{"compound": "La7Rh5", "space_group": "Cm", "method": "DFT-r2SCAN", "average volume per atom [Å³ per atom]": 27.6}
{"compound": "schafarzikite-type CoSb2O4", "method": "DFT-r2SCAN", "average volume per atom [Å³ per atom]": 15.4}